Al2Ni (I4/mcm, #140) by DFT-PBEsol -> cell volume per atom 13.6 Å^3/atom
Ir2NiPt (P4/mmm, #123) by DFT-PBEsol -> cell volume per atom 13.4 Å^3/atom
ordered Hg0.375Zn0.625S0.75Te0.25 (P3m1, #156), uniaxially strained by +1% along [0001] by DFT-PBEsol -> cell volume per atom 23.6 Å^3/atom
ordered PbS0.25Se0.5Te0.25 (Cmme, #67) by DFT-r2SCAN -> cell volume per atom 30.2 Å^3/atom